amorphous In-Zn-O with In:Zn = 1:3, Zn atom (bonded to 4 O at 1.97 to 2.06 Å), defect-free, melt-quenched sample 4 by HSE06 on r2SCAN geometries (remark: such values missed their lab check; a learned potential made the glass) → quadrupole coupling C_Q of ⁶⁷Zn 35.7 MHz
Ir(C2H4)2Cp adsorbed on Ir(111) by detailed balance with unit sticking on rev-vdW-DF2 (remark: this method missed its lab check on binding energies) → log10 of the desorption rate constant in s⁻¹ (200 °C) 7.5, log10 of the desorption rate constant in s⁻¹ (300 °C) 9.4, log10 of the desorption rate constant in s⁻¹ (400 °C) 10.7